{"compound": "SOCl2 adsorbed on Ru(0001), with a quarter layer of O in hcp hollows (2×2)", "system": "coverage 0.99 per nm², reacted: split into SO (on Ru) and 2 × Cl (on Ru), 2 S-Cl bonds opened", "method": "vdW-DF2", "remark": "not checked against measurements; other products may be lower", "reactive adsorption energy from the gas (negative if exothermic) [eV]": -4.01}
{"compound": "SF6 on the bare (111) surface of bixbyite Y2O3", "system": "coverage 0.52 per nm², reacted: split into SF4 (on Y) and 2 × F (on Y), 2 S-F bonds opened", "method": "rev-vdW-DF2//r2SCAN+rVV10", "remark": "not checked against measurements; other products may be lower", "reactive adsorption energy from the gas (negative if exothermic) [eV]": -2.01}
{"compound": "SiCl4 adsorbed on bare anatase TiO2(001)", "system": "coverage 0.78 per nm², reacted: split into SiCl3 (on O and Ti) and Cl (on Ti), 1 Si-Cl bond opened", "method": "HSE06-D3//r2SCAN+rVV10", "remark": "not checked against measurements; the real surface's reconstruction is left out; other products may be lower", "reactive adsorption energy from the gas (negative if exothermic) [eV]": -3.06}
{"compound": "SiCl4 on the rutile SnO2 (110) surface, bare", "system": "coverage 0.78 per nm², reacted: split into SiCl3 (on O and Sn) and Cl (on Sn), 1 Si-Cl bond opened", "method": "ωB97M-V//r2SCAN+rVV10", "remark": "not checked against measurements; depends on the slab's thickness; other products may be lower", "reactive adsorption energy from the gas (negative if exothermic) [eV]": -3.08}
{"compound": "HfCl4 adsorbed on Mo(110), with half a layer of O in threefold hollows (2×1)", "system": "coverage 0.89 per nm², reacted: split into HfCl3 (on Mo and O) and Cl (on Mo), 1 Hf-Cl bond opened", "method": "vdW-DF2", "remark": "not checked against measurements; other products may be lower", "reactive adsorption energy from the gas (negative if exothermic) [eV]": -1.52}
{"compound": "SiCl2 on the 2×1 Si(100) surface, each dimer half OH- and half H-terminated, with the OH ends all on one side of the row", "system": "coverage 0.85 per nm², reacted: SiOHCl2 (with OH from the surface, on Si)", "method": "ωB97M-V//r2SCAN+rVV10", "remark": "not checked against measurements; other products may be lower", "reactive adsorption energy from the gas (negative if exothermic) [eV]": -2.41}
{"compound": "adsorption structure of MoCl5 on dehydrated a-SiO2 bearing 1.4 free OH nm⁻² and strained, surface-exposed silicon atoms", "system": "coverage 0.69 per nm², reacted: split into MoCl4 (on O) and Cl (on Si), 1 Mo-Cl bond opened", "method": "r2SCAN+rVV10", "remark": "this method missed its lab check; one small patch, and a learned potential made the glass; the surface is metastable, as it has a lower form; other products may be lower", "reactive adsorption energy from the gas (negative if exothermic) [eV]": -3.15}
{"compound": "TiCl4 adsorbed on bare WC(0001), ending in W", "system": "coverage 1.14 per nm², reacted: split into TiCl2 (on W) and 2 × Cl (on W), 2 Ti-Cl bonds opened", "method": "vdW-DF2", "remark": "the same calculation in r2SCAN+rVV10 missed its lab check; other products may be lower", "reactive adsorption energy from the gas (negative if exothermic) [eV]": -2.18}
{"compound": "HCl on aminated monoclinic HfO2(001) bearing 3.8 nm⁻² bridging NH2 and 3.8 nm⁻² bridging OH", "system": "coverage 0.95 per nm², reacted: split into Cl (on Hf) and H (on O), 1 Cl-H bond opened", "method": "ωB97M-V//r2SCAN+rVV10", "remark": "not checked against measurements; the surface is metastable, as it has a lower form; other products may be lower", "reactive adsorption energy from the gas (negative if exothermic) [eV]": -1.50}
{"compound": "H2O2 bound to hydroxylated monoclinic ZrO2(-111), areal density of bridging OH 4.5/nm²", "system": "coverage 0.75 per nm², reacted: split into O2H (on Zr) and H (on O), 1 O-H bond opened", "method": "RPBE-D3//r2SCAN+rVV10", "remark": "not checked against measurements; other products may be lower", "reactive adsorption energy from the gas (negative if exothermic) [eV]": -1.14}
{"compound": "WCl6 precursor or reactant on an unpassivated α-Al2O3(0001) surface", "system": "coverage 0.73 per nm², reacted: split into WOCl5 (with O from the surface, on Al) and Cl (on Al), 1 W-Cl bond opened", "method": "RPBE-D3//r2SCAN+rVV10", "remark": "not checked against measurements; other products may be lower", "reactive adsorption energy from the gas (negative if exothermic) [eV]": -3.47}
{"compound": "clean NiAl(110) with adsorbed SiCl4", "system": "coverage 1.08 per nm², reacted: split into SiCl3 (on Al and Ni) and Cl (on Al and Ni), 1 Si-Cl bond opened", "method": "rev-vdW-DF2", "remark": "the same calculation in r2SCAN+rVV10 missed its lab check; other products may be lower", "reactive adsorption energy from the gas (negative if exothermic) [eV]": -1.46}
{"compound": "O2 on non-crystalline Si3N4 with surface densities of 4.3 NH2 and 4.3 NH per nm²", "system": "coverage 0.86 per nm², reacted: split into O (on N) and O (on Si), 1 O-O bond opened", "method": "rev-vdW-DF2//r2SCAN+rVV10", "remark": "not checked against measurements; one small patch, and a learned potential made the glass; the surface is metastable, as it has a lower form; other products may be lower", "reactive adsorption energy from the gas (negative if exothermic) [eV]": -0.53}
{"compound": "CF2 adsorbed on hydroxylated hexagonal La2O3(0001), with 10.0 OH per nm²", "system": "coverage 0.83 per nm², reacted: split into CO (with O from the surface, unbound) and 2 × F (on La), 2 C-F bonds opened", "method": "r2SCAN+rVV10", "remark": "not checked against measurements; one of several forms of this termination; the surface is metastable, as it has a lower form; other products may be lower", "reactive adsorption energy from the gas (negative if exothermic) [eV]": -4.50}
{"compound": "SiH2Cl2 on the 2×1 Ge(100) surface, each dimer half OH- and half H-terminated, with the OH ends all on one side of the row", "system": "coverage 0.78 per nm², reacted: split into SiOH2Cl2 (with OH from the surface, unbound) and H (on Ge), 1 Si-H bond opened", "method": "ωB97M-V//r2SCAN+rVV10", "remark": "not checked against measurements; other products may be lower", "reactive adsorption energy from the gas (negative if exothermic) [eV]": -1.68}
{"compound": "H2O2 adsorbed on Si0.5Ge0.5(100), with OH on each dimer's Si and H on its Ge, on alternate sides of the row", "system": "coverage 0.82 per nm², reacted: split into O (on Si), OH (on Si) and OH2 (with OH from the surface, unbound), 1 O-O and 1 O-H bonds opened", "method": "HSE06-D3//r2SCAN+rVV10", "remark": "not checked against measurements; one random arrangement of the alloy; other products may be lower", "reactive adsorption energy from the gas (negative if exothermic) [eV]": -5.55}